Simulation summary

[MACE-MPA-0 (machine-learned potential)] tetragonal Be3Cd2O5 (space group I-4m2, tetragonal): V/N = 10 Å3/atom